HSE06 on r2SCAN+rVV10 geometries gives a free-standing (111) film of 2 cation layers cut from polar orthorhombic (Pca21) Hf0.5Zr0.5O2 (polar axis c, Hf and Zr in alternate planes, in-plane lattice relaxed, with areas as cut, bare, faces named by its polarization as cut) (remark: not checked against measurements; the film left that phase as it relaxed, and what it became depends on the search) a slab energy in excess of the bulk crystal divided by the total area of both surfaces of 0.833 J/m², a relative energy with the bulk monoclinic (P21/c) phase set to zero of 656.5 meV per cation and a vacuum-level shift on going from the negatively to the positively polarised face of -0.41 eV. LDA on r2SCAN+rVV10 geometries predicts that a free-standing HfO₂ slab (parent phase: polar orthorhombic Pca21, orientation: (011), cation layers: 8) (polar axis c, with 3 × (O replaced by 2 F) on each face per 37 Å² cell) (remark: not checked against measurements; includes the effect of the field from its faces' net charge) has an area-normalized excess energy ΔE/2A (average of both faces, relative to the crystal and free HF and H₂O at 0 K) of -0.718 J/m² and an E_form referenced to monoclinic P21/c bulk and free molecular HF and H₂O at 0 K of -159.6 meV per cation. r2SCAN on r2SCAN+rVV10 geometries predicts that a slab model of the tetragonal ZrO₂ (001) surface (P42/nmc, free-standing, 2 cation layers) (indexed on a 3.6 × 3.6 × 5.2 Å cell, with 2 × (O replaced by 2 F) on each face per 26 Å² cell) (remark: not checked against measurements; the film left that phase as it relaxed, and what it became depends on the search) has an area-normalized excess energy ΔE/2A (average of both faces, relative to the crystal and free HF and H₂O at 0 K) of -1.473 J/m², an E_form referenced to monoclinic P21/c bulk and free molecular HF and H₂O at 0 K of -1108.1 meV per cation, a reaction energy relative to the bare film per O replaced by 2 F, consuming HF and releasing H₂O (negative if favorable) of -2.228 eV and a magnitude of the vacuum potential step across the slab of 0.00 eV.